Calculated properties

formula & space group & theory & result \\
\hline
CdAl$_{2}$GeAs$_{4}$ & I-42m & r2SCAN+rVV10 & net moment 0.00 μB per atom \\
Li$_{4}$Y$_{3}$Al$_{3}$Si$_{4}$ & Immm & DFT (PBE) & volume 18.0 Å³ per atom \\
Na$_{2}$Cu$_{2}$ZnSe$_{3}$ & P6$_{3}$mc & r2SCAN meta-GGA & bulk modulus 38 GPa \\
Na$_{2}$Pb$_{2}$Si$_{2}$O$_{9}$ & Cmcm & r2SCAN meta-GGA & density 5.31 g/cm³; cohesive energy 4.78 eV/atom \\